Simulation summary

crystal; symmetry; theory; volume [Å³/atom]
CsRbBr2; R-3m; DFT-PBEsol; 43.2
Ti₂NbRh₃; #123; HSEsol; 14.5